First-principles data

- NbAl3 [I4/mmm], D0₂₂, [100] uniaxial compression, all other stress components zero: r2SCAN tensile modulus at low strain 225 GPa
- Sn [I41/amd], white-tin-type structure, in tension along [001], other stresses relaxed: r2SCAN tensile modulus at low strain 74 GPa
- TiB2 [P6/mmm], AlB2 prototype, [2-1-10] tensile loading, all other stresses zero: r2SCAN tensile modulus at low strain 652 GPa
- CoAl [Pm-3m], in tension along [100], other stresses relaxed: r2SCAN tensile modulus at low strain 281 GPa